DFT results

DFT-LDA gives H2 Hf1 Se2 in C2/m a directional harmonic mean hole mass ⟨1/mh*⟩⁻¹ of 0.252 m0. DFT-LDA gives a free-standing 2D crystal of Bi1 Si1 Te3 in R-3 (1 layer) a directional harmonic mean hole mass ⟨1/mh*⟩⁻¹ of 0.838 m0. rVV10 gives Pd3V2S8 in P-3m1 a directional harmonic mean hole mass ⟨1/mh*⟩⁻¹ of 1.108 m0, a Hill shear modulus of 8.36 GPa, a Young's modulus (Voigt–Reuss–Hill average) of 21.92 GPa, a C11 of 31.14 GPa and a C12 of 14.92 GPa. MS1 gives ordered Ga0.4Al0.6P0.8As0.2 in Imm2 a directional harmonic mean hole mass ⟨1/mh*⟩⁻¹ of 0.301 m0.